1. α-cristobalite SiO2(101) surface with 4.9 single silanol groups per nm², band of the Si-O stretch of O bonded to Ru and Si (one mode per cell) at the reacting site after the step O-Ru(C5H5)* + H2O + H2O → O-Ru(OH)* + CpH + H2O (earlier: RuCp2 binds at O-H and loses Cp as CpH), slab model with a cell area of 1.6 nm²: DFT (PBEsol) (remark: such values missed their lab check in r2SCAN+rVV10; the product may have lower forms) harmonic frequency ω 1008 cm^-1
2. gaseous AgS, name: silver monosulfide: binary-encounter-Bethe (BEB) theory on G0W0 levels//ωB97X-D3(BJ) (remark: not checked against measurements) ⟨σ_ion v⟩ for Maxwellian electrons at kT_e = 2 eV 6.6e-16 m³/s, ⟨σ_ion v⟩ for Maxwellian electrons at kT_e = 3 eV 4.1e-15 m³/s, ⟨σ_ion v⟩ for Maxwellian electrons at kT_e = 5 eV 2.1e-14 m³/s, ⟨σ_ion v⟩ for Maxwellian electrons at kT_e = 10 eV 8.8e-14 m³/s
3. trigonal Al3 Ni2 [P-3m1, #164], ruthenium replacing nickel (Ru(Ni)): DFT (r2SCAN) partial charge on ruthenium from Bader analysis -4.14 e, atomic magnetic moment of ruthenium 0 Bohr magnetons, Ω_rel 6.2 Å3, shortest ruthenium-aluminum distance 2.45 Å, shortest ruthenium-nickel distance 2.76 Å
4. hafnon (hafnium silicate), vacancy on the silicon sublattice (V(Si)), charge +2, spin 2, about Cs symmetry, nucleus: Si with 5 O at 1.65 to 1.86 Å, part of the defect, 3.28 Å from the atom with the most spin: DD-PBE0 on HSE06 geometries (remark: a lower, rearranged state exists; the state is in doubt) Voronoi spin population of the atom -0.025 electrons